crystal; symmetry; system; method; result
NiGeS3; P-31m; in the unit cell of SnGeS3; PBEsol+DMFT; "highest long-lived on-site d-electron moment in the paramagnetic (PM) phase 0.494 μB; largest unscreened (instantaneous) d-shell local moment 1.205 μB; mass enhancement m*/m 1.543"
MnCoSi; P-62m; -; PBEsol+DMFT; "highest long-lived on-site d-electron moment in the paramagnetic (PM) phase 2.574 μB; largest unscreened (instantaneous) d-shell local moment 2.959 μB"
VTe; Cmcm; -; PBEsol+DMFT; "highest long-lived on-site d-electron moment in the paramagnetic (PM) phase 2.655 μB; largest unscreened (instantaneous) d-shell local moment 2.938 μB"
Rb2KRuF6; Fm-3m; -; PBEsol+DMFT; "highest long-lived on-site d-electron moment in the paramagnetic (PM) phase 0.959 μB; largest unscreened (instantaneous) d-shell local moment 1.228 μB"